Simulation summary

Q: What does r2SCAN give for YBi(PO4)2 (I-4m2, tetragonal) (calculated at 300 K)?
A: The intragrain lattice thermal conductivity along a for a grain size of 100 nm is 4.0 W/mK, the intragrain lattice thermal conductivity along b for a grain size of 100 nm is 4.0 W/mK and the intragrain lattice thermal conductivity along c for a grain size of 100 nm is 6.4 W/mK.

Task: estimate the r2SCAN+rVV10 result for TaCl4 (C2/m, monoclinic) (calculated at 600 K).
Answer: intragrain lattice thermal conductivity along a for a grain size of 100 nm 0.34 W/mK, intragrain lattice thermal conductivity along b for a grain size of 100 nm 3.2 W/mK and intragrain lattice thermal conductivity along c for a grain size of 100 nm 0.38 W/mK